Computed values

At the r²SCAN+U level, Sr7Mn7O20 in No. 10 shows a formation enthalpy of -2.54 eV atom⁻¹.

At the r2SCAN meta-GGA level, Sr4Zn3Si5 in P63/mmc shows a formation enthalpy of -0.51 eV atom⁻¹.